Computed values

zinc selenide, Cl_Se–N_Se complex, defect charge of 0 by r²SCAN → q_Bader(Se) averaged over 4 atoms 5.2 Å from the defect center -0.82 e, Se Bader charge (one atom, 6.0 Å from the defect center) -0.81 e
2H-WSe2 (P63/mmc), Re on W's site, 2H polytype, at the measured lattice, charge -1 by r²SCAN → q_Bader(Se) averaged over 6 atoms 2.5 Å from the defect center -0.48 e, q_Bader(W) averaged over 2 atoms 3.0 Å from the defect center 1.08 e, q_Bader(W) averaged over 2 atoms 3.3 Å from the defect center 1.12 e, q_Bader(W) averaged over 2 atoms 3.6 Å from the defect center 1.06 e, q_Bader(Se) averaged over 3 atoms 4.0 Å from the defect center -0.56 e, q_Bader(Se) averaged over 2 atoms 5.5 Å from the defect center -0.56 e
cubic cobalt disilicide (Fm-3m, cubic), cleavage through a sheet of Se on Si sites in the (111) plane, fluorite structure, Se sheet at 2.05 nm⁻², i.e. 1/4 per planar primitive cell, no net charge, cut through the 1.53 Å interlayer gap, Si outermost on both fracture faces, Se present before cleaving by r²SCAN → partial charge on selenium from Bader analysis -0.42 e, minimum Se-Co distance 2.29 Å, out-of-plane expansion at the sheet 0.04 Å